Crystal	Method	C-O bond distance [Å]	C-C distance [Å]	C-F bond distance [Å]
gaseous CF2CO	PBE0-D3(BJ)	1.16	1.31	1.32